DFT results

1. Sn3AlBa (space group No. 63): r2SCAN Fermi-level density of states 0.34 per eV per atom